Calculated properties

Formula & Case & Theory & Remark & Result \\
\hline
clean a-InGaZnO$_{4}$ slab & O atom (bonded to H and O; donating an H bond to O) of intact adsorbed H2O2, at a coverage of 0.86/nm² & PBEsol ΔSCF on r²SCAN+rVV10 geometries & its lab check passed, but had no case like this; one small patch, and a learned potential made the glass; at best metastable, as a reacted form is lower; less sure, as electrons probably drifted into a level that the hole pulls down & core-level O 1s binding energy (from the vacuum level of the adsorbate-free surface, calibrated to one measured line) 538.57 eV; core-level O 1s binding-energy shift (relative to the substrate's own line) 2.48 eV \\
hydroxylated monoclinic ZrO$_{2}$(-111) surface (4.5 bridging OH/nm²) & surface O atom (bonded to 2 H and Zr; accepting an H bond from O, donating an H bond to O; 0.7 Å above the adsorbate-free surface's top heavy atom) beside reacted H2O2 (split into HO2 (on Zr) and H (on O)), at a coverage of 0.75/nm² & HSE06 ΔSCF on r²SCAN+rVV10 geometries & its lab check passed, but had no case like this; other products may be lower & core-level O 1s binding energy (from the vacuum level of the adsorbate-free surface, calibrated to one measured line) 538.60 eV; core-level O 1s binding-energy shift (relative to the substrate's own line) 3.97 eV \\
Ti$_{3}$AlC(001)/amorphous HfO$_{2}$/Ti$_{3}$AlC(001) & O atom (bonded to 1 Al at 1.96 Å, 2 Hf at 2.12 to 2.16 Å and 1 Ti at 2.54 Å; 1.8 Å into the amorphous HfO2 from the electrode's outer plane) in a stack & PBEsol ΔSCF on r²SCAN geometries & atoms' shifts narrowly missed their lab check; one small model of the interface; the stack's own moments are left out; the oxide's binding energies are probably too high & core-level O 1s binding energy (from the Fermi level, calibrated to one measured line) 531.21 eV \\
bare monoclinic HfO2(-111) & surface O atom (bonded to H and 2 Hf; 0.1 Å above the adsorbate-free surface's top heavy atom) beside reacted H2O2 (split into HO2 (on Hf) and H (on O)), coverage 0.76 per nm² & r²SCAN ΔSCF on r²SCAN+rVV10 geometries & its lab check passed, but had no case like this; other products may be lower & core-level O 1s binding energy (from the vacuum level of the adsorbate-free surface, calibrated to one measured line) 537.19 eV; core-level O 1s binding-energy shift (relative to the substrate's own line) 1.71 eV; initial-state part of the O 1s shift (relative to the substrate's own line) 0.52 eV; final-state (screening) part of the O 1s shift (relative to the substrate's own line) 1.19 eV \\
α-cristobalite SiO$_{2}$(101) with 4.9 Q³ silanols/nm² & O atom (in C6H15HfO3; bonded to C and Hf; one of 2 alike) of the adsorbed product of the step O-Hf(OiPr)3* + H2O → O-Hf(OH)(OiPr)2* + iPrOH (earlier: Hf(OiPr)4 monomer binds at O-H and loses OiPr as iPrOH), at a coverage of 0.61/nm² & r²SCAN ΔSCF on r²SCAN+rVV10 geometries & its lab check passed, but had no case like this; the product may have lower forms & core-level O 1s binding energy (from the vacuum level of the adsorbate-free surface, calibrated to one measured line) 536.82 eV; core-level O 1s binding-energy shift (relative to the substrate's own line) -1.16 eV; initial-state part of the O 1s shift (relative to the substrate's own line) -0.55 eV; final-state (screening) part of the O 1s shift (relative to the substrate's own line) -0.61 eV \\
clean RuAl(110) slab & O atom (bonded to Mo, and to Al and Ru of the surface) of intact adsorbed MoO2Cl2, at a coverage of 1.00/nm² & PBEsol ΔSCF on r²SCAN+rVV10 geometries & its lab check passed, but had no case like this; partly dissociated, with a bond stretched by over 18%; at best metastable, as a reacted form is lower & core-level O 1s binding energy (from the Fermi level, calibrated to one measured line) 530.39 eV \\
OH/4H-SiC(0001) (1 OH on every top-layer Si) & surface O atom (bonded to H and Si, and to O of the adsorbate; donating an H bond to O; level with the adsorbate-free surface's top heavy atom) beside adsorbed atomic O, at a coverage of 1.02/nm² & r²SCAN ΔSCF on r²SCAN+rVV10 geometries & an idealized termination; at best metastable, as a reacted form is lower; less sure, as electrons probably drifted into a level that the hole pulls down & core-level O 1s binding energy (from the vacuum level of the adsorbate-free surface, calibrated to one measured line) 539.43 eV \\
hydroxylated α-Al2O3(0001), with 15.3 bridging OH per nm² & O atom (bonded to C and Hf; one of 4 alike) of intact adsorbed Hf(OiPr)4, coverage 0.73 per nm² & PBEsol ΔSCF on r²SCAN+rVV10 geometries & its lab check passed, but had no case like this & core-level O 1s binding energy (from the vacuum level of the adsorbate-free surface, calibrated to one measured line) 535.80 eV; core-level O 1s binding-energy shift (relative to the substrate's own line) 1.46 eV \\
clean NiAl(110) slab & O atom (in CO; bonded to C) of reacted W(CO)6 (split into C5O5W (on Al and Ni) and CO (on Ni)), at a coverage of 1.08/nm² & RPBE ΔSCF on r²SCAN+rVV10 geometries & its lab check passed, but had no case like this; other products may be lower & core-level O 1s binding energy (from the Fermi level, calibrated to one measured line) 532.27 eV \\
AlN(10-10) with coadsorbed OH and H, one on each first-layer Al and N atom, respectively & surface O atom (bonded to H and Al, and to Mo of the adsorbate; level with the adsorbate-free surface's top heavy atom) beside the adsorbed product of the step O-H* + MoO2Cl2 → O-MoO2Cl* + HCl, at a coverage of 1.08/nm² & HSE06 ΔSCF on r²SCAN+rVV10 geometries & its lab check passed, but had no case like this; the surface is metastable, as it has a lower form; the product may have lower forms & core-level O 1s binding energy (from the vacuum level of the adsorbate-free surface, calibrated to one measured line) 536.67 eV \\
O(2×1)/Mo(110) with threefold-hollow adsorption at θ_O = 0.5 & O atom (in C5O5W; bonded to C; O-C 1.15 Å; one of 3 alike) of reacted W(CO)6 (split into C5O5W (on Mo and O) and CO (on Mo)), at a coverage of 0.89/nm² & PBEsol ΔSCF on r²SCAN+rVV10 geometries & its lab check passed, but had no case like this; other products may be lower & core-level O 1s binding energy (from the Fermi level, calibrated to one measured line) 532.51 eV \\
clean C54-TiSi$_{2}$(001) slab & O atom (bonded to H and C, and to Ti of the surface) of intact adsorbed EtOH, at a coverage of 0.64/nm² & RPBE ΔSCF on r²SCAN+rVV10 geometries & its lab check passed, but had no case like this; the thin slab distorts; the surface is metastable, as it has a lower form & core-level O 1s binding energy (from the Fermi level, calibrated to one measured line) 534.04 eV \\